crystal, symmetry, functional, remark, directional harmonic mean hole mass ⟨1/mh*⟩⁻¹ [m₀]
Ag2BeGeO4, I-4, GGA-PBEsol, doubtful, 2.739